According to r2SCAN with HSE06 band edges, Ta incorporated on the Li sublattice in trigonal LiNbO$_3$ (with the pure elements as reservoirs) (remark: not checked against measurements) has a defect formation energy E^f for a mid-gap Fermi level of -4.58 eV and an energetically most favorable charge state, Fermi level halfway between VBM and CBM of 4 e. At the r2SCAN+rVV10 level, an isolated slab with 5 metal-atom layers built from bulk ferroelectric Pca21 ZrO$_2$ in the (111) orientation (polar axis c, at -1.5% biaxial strain, bare) (remark: the same calculation in HSE06 missed its lab check; the k-mesh can miss a band edge) shows an ionization energy from the bulk VBM at the positive polar surface of 6.35 eV and a bulk-based ionization potential (IP) of the negative polar face of 8.31 eV. At the HSE06 level, Si incorporated on the O sublattice in ferroelectric orthorhombic HfO$_2$ (on the 4a site with 3 Hf + 1 O neighbours at a mean 2.21 Å, with the pure elements as reservoirs) (remark: an unsure finite-size correction; not checked against measurements) shows a defect formation energy E^f for a mid-gap Fermi level of 7.01 eV, an energetically most favorable charge state, Fermi level halfway between VBM and CBM of 6 e and an E$_f$(q = +6, E$_F$ = E$_{VBM}$) of -11.21 eV. At the r2SCAN+rVV10 level, a t-Hf$_{0.5}$Zr$_{0.5}$O$_2$ (100) slab in vacuum (P42/nmc, 8 cation layers) (indexed on a 3.6 × 3.6 × 5.2 Å cell, Hf and Zr in alternate planes, with 3 × (O replaced by NH) on each face per 37 Å² cell) (remark: not checked against measurements; it may have no barrier to the lower form; rough, as the bare film leaves this phase; only metastable) shows a reaction energy ΔE per replacement of O with NH on the pristine film, consuming NH$_3$ and releasing H$_2$O (negative if favourable) of 1.109 eV. At the rev-vdW-DF2 level, the reaction H2* + Cl* → HCl* + H* on Al/Ir-terminated IrAl(110) (remark: this method missed its lab check; only an estimate, as no saddle converged) shows an activation energy relative to the separately adsorbed reactants of 1.36 eV. At the HSE06 level, lutetium osmium silicide (LuOs$_2$Si$_2$) (I4/mmm) (remark: not checked against measurements) shows a total Fermi surface area, summed over both spins of 23.8 Å⁻², an average Fermi velocity of 5.91 ×10⁵ m/s and an electronic density of states at the Fermi energy, N(E$_F$) of 0.466 states/(eV atom). According to RPBE//rev-vdW-DF2, the reaction SiHF2* → SiHF* + F* on Si-terminated C54-TiSi2(111) (remark: not checked against measurements) has a reaction energy for separately adsorbed reactants and products of 0.09 eV. At the scalar-relativistic MP2 level, the Cl + Ir system (two neutral atoms in free space) (lowest electronic state found, head-on collision, by centre-of-mass energy) (remark: not checked against measurements; lacks spin-orbit coupling, which matters here) shows a r$_{min}$ at 1 eV of 1.658 Å, a r$_{min}$ at 3 eV of 1.598 Å, a r$_{min}$ at 10 eV of 1.467 Å, a r$_{min}$ at 30 eV of 1.288 Å and a r$_{min}$ at 100 eV of 1.053 Å. At the scalar-relativistic r2SCAN level, the Ne + Sb system (two neutral atoms in free space) (lowest electronic state found, the interaction energy over the bare nuclei's repulsion) (remark: not checked against measurements) shows a screening function χ at an internuclear separation of 3 Å of 4.21e-05 and a screening function χ at an internuclear separation of 3.25 Å of 1.72e-05. At the PBE0-D3(BJ) level, the gas-phase reaction Mg(SMe)2 → Mg(SMe) + SMe shows a R(Mg-S_LG) in the reactant, LG = leaving group of 2.284 Å, a summed Wiberg-Mayer bond order to the departing ligand of 0.48, a relaxed bond stiffness (inverse compliance) of the bond being cleaved of 164 N/m, a q$_{Bader}$(LG), reactant (LG = leaving group) of -0.79 e and an electronic dissociation energy to unrelaxed fragments of 307 kJ/mol. According to ωB97X-D3(BJ), the transition state for the gas-phase protolysis reaction TaI$_5$ + N$_2$H$_4$ → Ta(NH$_2$NH)I$_4$ + HI (singlet path, step 2 of 2) has an imaginary frequency ν‡ (absolute value) of 228 cm⁻¹ and a sum of Hirshfeld charges on the atoms of the first reactant of -0.21 e. At the ωB97M-V/SMD//B3LYP-D4 level, the reaction of H$_2$O$_2$ with Al(OH)$_2$(H$_2$O)–OAl(OH)$_2$(H$_2$O) (model compound for Al$_2$O$_3$) in water that cleaves the Al–O linkage but not the reagent's O–O bond (3 further explicit waters, etchant at 1 mol/L, a path on which the metal first binds the new group) (remark: this method missed its lab check; includes the metal's uptake of water; the metal may hold too few waters; forms with a further bridge, which can be much lower, were left out) shows a ΔG$_{RC}$ relative to isolated reactants (T = 25 °C) of -3.9 kJ/mol, a free energy of the Al–O bond-forming transition state TS1 relative to the isolated reactants at 25 °C of -0.7 kJ/mol, a ΔG(INT1) at 25 °C relative to separated reactants (scissile bond intact, incoming non-water ligand coordinated to the metal) of -5.9 kJ/mol, a ΔG of TS2 vs. separated reactants (H transfer, 25 °C) of 20.1 kJ/mol, a relative free energy of the bond-intact second intermediate bearing a new non-aqua ligand on the metal (25 °C, sum of isolated reactants set to zero) of 4.7 kJ/mol and a free energy at 25 °C of the third activated complex (cleavage of the Al-O bond) with the separated reactants taken as zero of 50.0 kJ/mol. According to LAK on r2SCAN geometries, SiC (polytype 4H, P63mc) with 3.8×10²⁰ cm⁻³ of Sn impurities at 0.781% occupancy of the C sublattice (periodic array of neutral dopants, site beside 4 Si (hexagonal), at the undoped r2SCAN lattice, site symmetry 3m, no spin-orbit coupling) (remark: not checked against measurements; another form is close in energy, and other methods may prefer it) has a calculated mean energy of the Sn p level in the gap (above the valence band edge) of 0.79 eV, a calculated bottom of the Sn p level in the gap (above the valence band edge) of 0.59 eV, a calculated top of the Sn p level in the gap (above the valence band edge) of 1.09 eV, a fractional occupation of the Sn p impurity level within the gap of 100 % and a share on Sn of the Sn p level in the gap of 34 %. At the a mean-field microkinetic model on r2SCAN+rVV10//rev-vdW-DF2 (worse than guessing on published processes) level, thermal ALD of Ru on Ru(0001) from Ru(MeCp)2, then O2, then CH3OH (doses: 10 Pa for 2 s then 100 Pa for 10 s then 100 Pa for 10 s, with 5 s purges) (remark: this model missed its lab check; the model has no sink for the precursor's carbon, so any that stays limits growth; no growth of Ru, with solid RuO2 favoured; that may be false, as this functional puts deposition too far uphill) shows a net number of Ru atoms deposited per unit area per cycle at 100 °C of 0.00 atoms/nm². According to LAK on r2SCAN geometries, an In atom (neighbours O at 2.07, 2.09, 2.13, 2.13, 2.21 and 2.53 Å; nearest metal Ga at 3.01 Å; 3.4 Å from the defect) at an O vacancy (charge +1; the missing O was bonded to 3 Ga; nearest metals Ga at 1.9 Å, Ga at 2.0 Å, Ga at 2.5 Å, In at 3.2 Å and Ga at 3.3 Å) in amorphous ternary oxide containing indium and gallium in a mole ratio of 1 to 2 (remark: a learned potential made the glass; it may ionize in a larger cell; this form is never the stable one in HSE06) has a s-orbital spin population in the atom's PAW sphere of 0.003 electrons, a p-orbital spin population in the atom's PAW sphere of 0.001 electrons and a d-projected spin population within the atomic PAW sphere of 0.000 electrons. At the r²SCAN level, Ga-doped SiGe (F-43m, 7.3×10²⁰ cm⁻³, 3.12% of Ge sites substituted) (ordered alloy, periodic array of neutral dopants, at the undoped r2SCAN lattice, no spin-orbit coupling) (remark: the same calculation in HSE06 missed its lab check) shows a calculated doping-induced change in the separation of the host-like conduction and valence band edges of -0.047 eV. According to r2SCAN ΔSCF on r2SCAN+rVV10 geometries, an O atom (in C6H15O3Ti; bonded to C and Ti) of the adsorbed product of the step O-Ti(OiPr)3* + H2O → O-Ti(OH)(OiPr)2* + iPrOH (earlier: Ti(OiPr)4 binds at O-H and loses OiPr as iPrOH) on hydroxyl-covered anatase TiO$_2$(001) with a terminal OH density of 4.7 × 10¹⁴ cm⁻² (coverage 0.78 per nm²) (remark: its lab check passed, but had no case like this; the real surface's full reconstruction is left out; the product may have lower forms) has an O 1s core-electron binding energy (CEBE) from the adsorbate-free substrate's vacuum level on a scale anchored to one measured line of 536.61 eV, an E$_B$(O 1s) − E$_B$(substrate O 1s) of 0.96 eV, an O 1s initial-state shift vs. the substrate line of 0.04 eV and a relaxation contribution to the O 1s chemical shift with respect to the substrate peak of 0.92 eV. According to G₀W₀@r2SCAN + r2SCAN relaxation energies, Y incorporated on the C sublattice in 3C-SiC (F-43m) (remark: an unsure finite-size correction; less sure for a partly filled d or f shell; not converged with the cell's size; not checked against measurements) has a (+4/+3) level relative to the valence band maximum of 0.26 eV and a (+3/+2) level relative to the valence band maximum of 1.13 eV. At the PBE0-D3(BJ)//ωB97X-D3(BJ) level, the gas-phase dissociative electron attachment e⁻ + CoMe2 → CoMe⁻ + CH3 (remark: not checked against measurements; a ground state's spin is unsure) shows a thermodynamic threshold energy at 0 K of 1.50 eV. At the ωB97M(2) with measured sublimation enthalpies level, the formation of solid rhodium from Rh(CH$_2$CHCH$_2$)$_3$(g) and 9 HCOOH(g) with release of 18 CO(g) and 33/2 H$_2$(g) (remark: the same calculation in ωB97M-V missed its lab check) shows a Δ$_r$H(298 K) of 12.64 eV. At the PBEsol level, the Σ59 (553)[1-10] symmetric tilt grain boundary in diamond-cubic Si (remark: from thin grains and few k-points, so it can be tenths of an eV off; the cell has a built-in field; may depend on the cell's size) shows an energy of the highest occupied state relative to the bulk valence-band top of -0.08 eV and an energy of the lowest empty state relative to the bulk conduction-band edge of -0.06 eV. According to LAK on r2SCAN geometries, an O atom (bonded to 1 Ga and 3 Zn; 3.86 Å from the defect) at an O vacancy (charge +2; the missing O was bonded to 1 Ga and 2 Zn; nearest metals Zn at 2.3 Å, Zn at 2.6 Å, Zn at 2.7 Å, Zn at 2.7 Å and Ga at 3.1 Å) in amorphous ternary oxide containing gallium and zinc in a mole ratio of 1 to 5 (remark: such values missed their lab check; a learned potential made the glass; includes a lasting rearrangement of the glass) has a ¹⁷O quadrupolar coupling constant C_Q of -2.56 MHz. According to transition-state theory on ωB97M(2)//PBE0-D3(BJ), the gas-phase reaction Mo(NEt2)4 → MoH(NEt2)3 + EtN=CHMe (remark: not checked against measurements; the saddle lies below the separated products; a ground state's spin is unsure; the products need a change of spin) has a log10(k∞/s⁻¹) at 200 °C of 1.4, a log10(k∞/s⁻¹) at 300 °C of 3.6 and a log10(k∞/s⁻¹) at 400 °C of 5.1. At the PBE0-D3(BJ)//ωB97X-D3(BJ) level, the gas-phase dissociation W(NtBu)(NMe2) → W(NMe2) + NtBu (remark: not checked against measurements; a ground state's spin is unsure) shows a bond dissociation energy at 0 K of 5.40 eV. At the HSE06 on r2SCAN+rVV10 geometries level, cadmium-doped Hf$_{0.5}$Zr$_{0.5}$O$_2$, monoclinic P21/c polymorph, 6.25% cation-site substitution, 3.12% of O sites vacant as compensation (stress-free, one quasi-random Hf15Zr15Cd2O62 cell) (remark: not checked against measurements) shows a calculated E$_{gap}$ (counting any defect levels) of 5.0 eV. At the PBE0-D3(BJ)//ωB97X-D3(BJ) level, the gas-phase dissociative electron attachment e⁻ + BH(NHMe)2 → BH(NHMe)⁻ + NHMe (remark: not checked against measurements) shows a thermodynamic threshold energy at 0 K of 5.25 eV. According to LAK on r2SCAN geometries, an In atom (bonded to 5 O; 3.93 Å from the defect) at an O vacancy holding one H (charge +1; as H on metal; the missing O was bonded to 1 In and 3 Zn; nearest metals Zn at 1.6 Å, Zn at 2.3 Å, In at 2.3 Å, Zn at 2.9 Å and Zn at 3.6 Å) in amorphous ternary oxide containing indium and zinc in a mole ratio of 1 to 2 (remark: such values missed their lab check, which had only other elements; a learned potential made the glass; includes a lasting rearrangement of the glass) has a ¹¹⁵In NQCC (C_Q) of -150 MHz. According to DD-PBE0 on HSE06 geometries, N incorporated on the O sublattice complexed with a Zn-on-Ga antisite defect in indium gallium zinc oxide (InGaZnO$_4$) (P2/m) (Ga and Zn ordered in rows, charge +3, spin 1/2, on the O site with 1 Ga and 3 In at a mean 2.15 Å, about C1 symmetry, nucleus: In with 6 O at 2.12 to 2.32 Å, 3.07 Å from the atom with the most spin) (remark: the isotropic part lacks core polarization) has a ¹¹⁵In isotropic hyperfine constant of 45.0 MHz and an anisotropic ¹¹⁵In hyperfine interaction constant b (A∥ = a + 2b) of 2.30 MHz. According to r2SCAN+rVV10, the reaction O-H* + MoCl5 → O-MoCl4* + HCl at a full inhibitor layer of 1,2,4-triazole (bound by triazole + OH* → C2H2N3* + H2O; 3.4 per nm²) on a-SiO$_2$ (4.1 OH/nm²) (1.45 nm² cell) (remark: one patch of a glass that a learned potential made; the slab has a lower form) has a r‡(H–Cl) for the reacting atoms of 1.61 Å, a r‡(Mo–O) for the reacting atoms of 2.33 Å, a r‡(O–H) for the reacting atoms of 1.20 Å and a r‡(Mo–Cl) for the reacting atoms of 3.66 Å. At the ωB97M-V//r2SCAN+rVV10 level, RuCp2 adsorbed on bare InP(110) (coverage 0.68 per nm², intact) (remark: the same calculation in r2SCAN+rVV10 missed its lab check) shows a binding energy to the surface (negative if bound) of -0.86 eV. At the ωB97M-V/SMD//B3LYP-D4 level, the cleavage of the Si–N bond by aqueous HF$_2$⁻ in the Si(NH$_2$)$_3$-NHSi(CH$_3$)$_3$ cluster model of SiCN (3 further explicit waters, etchant at 1 mol/L, associative path) (remark: this method missed its lab check; probably overstates the barrier, as another protonated group would leave first; ωB97M-V's Si-N barriers are far below those from measured etch rates) shows an electronic part (gas phase) of the Gibbs activation barrier at 25 °C of 123.1 kJ/mol, an implicit-solvent correction to the activation free energy at 25 °C of -61.3 kJ/mol, a vibrational zero-point term in the activation Gibbs energy at T = 25 °C of -12.9 kJ/mol, a thermal enthalpy contribution to the Gibbs free energy of activation at 25 °C of -1.3 kJ/mol and a ΔG‡ − ΔH‡ at 25 °C (entropic term, −TΔS‡) of 2.4 kJ/mol. According to HSE06 (partly with r2SCAN force constants) + T-matrix and Boltzmann transport, Ta incorporated on the B sublattice in cubic BN (neutral, 2 unpaired electrons, 1e20 defects/cm³) (remark: the same calculation in r2SCAN missed its lab check; leaves out scattering by the defect's spin or reorientation; the force constants are rough) has an avg. phonon-defect scattering rate (ΔIFC only, f = 3 THz) of 2.1 ns⁻¹, an avg. phonon-defect scattering rate (ΔIFC only, f = 4 THz) of 10 ns⁻¹, an avg. phonon-defect scattering rate (ΔIFC only, f = 6 THz) of 460 ns⁻¹, an avg. phonon-defect scattering rate (ΔIFC only, f = 8 THz) of 260 ns⁻¹, an avg. phonon-defect scattering rate (ΔIFC only, f = 12 THz) of 130 ns⁻¹ and an avg. phonon-defect scattering rate (ΔIFC only, f = 16 THz) of 140 ns⁻¹.